Compound	Space group	Case	Theory	Remark	Substitution energy [eV]
CaPd6As4	P-6m2	Si_As (9-fold site), 1 in 12	PET-OMAD-S (machine-learned potential)	-	-1.2
NiAs-type titanium monosulphide	-	Sc_Ti, 1 in 18	DFT-r2SCAN	-	-0.6
Cd3In2GeO8	P1	Sb substituting for Cd (site 1 of 3), 1 in 6	DFT-r2SCAN	-	0.9
TiNbC	R3m	Si_C (site 2 of 2), 1 in 8	rev-vdW-DF2	doubtful: it includes the strain energy of another functional's geometry	3.0